rev-vdW-DF2 run on CH3CH(CH3)O adspecies on the Al termination of Al3Ti(110) finished: minimum bond length from adsorbed-species oxygen to surface aluminum = 1.90 Å, d_C–C of the adsorbed species = 1.52 Å, d_C–O of the adsorbed species = 1.47 Å
rev-vdW-DF2 run on enol Hacac on the unpassivated aluminum (111) surface, associative (non-dissociative) adsorption at 0.91 nm⁻² finished: min. d(O–Al), adsorbate O to surface Al = 1.83 Å
rev-vdW-DF2 run on N2O on clean NiAl(110), associative (non-dissociative) adsorption at 1.08 nm⁻² (remark: at best metastable, as a reacted form is lower in r2SCAN+rVV10) finished: min. d(O–Al), adsorbate O to surface Al = 1.83 Å
rev-vdW-DF2 run on atomic O adsorbed on Al-terminated θ-CuAl2(001) precovered with 10.9 O per nm², supercell area of 1.46 nm² (remark: the surface itself rearranges; the layer rearranges into a higher form than its reference, and a lower one may exist; the layer has a lower arrangement that the search missed; may include a further rebuilding of the surface) finished: minimum bond length from adsorbed-species oxygen to surface aluminum = 1.81 Å
r2SCAN+rVV10 run on SiMe3(OMe) adsorbed on bare α-Al2O3(0001), associative (non-dissociative) adsorption at 0.73 nm⁻² (remark: at best metastable, as a reacted form is lower in r2SCAN+rVV10) finished: min. d(O–Al), adsorbate O to surface Al = 1.88 Å, largest change in Si-O bond length on adsorption = 0.078 Å, largest change in C-O bond length on adsorption = 0.048 Å, largest change in Si-C bond length on adsorption = -0.020 Å
rev-vdW-DF2 run on O2 adspecies on the Al termination of RuAl(100) finished: minimum bond length from adsorbed-species oxygen to surface aluminum = 1.80 Å, d_O–O of the adsorbed species = 1.49 Å
r2SCAN+rVV10 run on NO on clean AlN(10-10), associative (non-dissociative) adsorption at 1.08 nm⁻² finished: min. d(O–Al), adsorbate O to surface Al = 1.79 Å, shortest N–N adsorbate–surface bond = 1.46 Å, largest change in N-O bond length on adsorption = 0.235 Å
rev-vdW-DF2 run on CO2 adspecies on the Al termination of Al3Ta(110) finished: minimum bond length from adsorbed-species oxygen to surface aluminum = 1.86 Å, minimum bond length from adsorbed-species carbon to surface tantalum = 2.33 Å, minimum bond length from adsorbed-species carbon to surface aluminum = 2.42 Å, d_O–C of the adsorbed species = 1.31 Å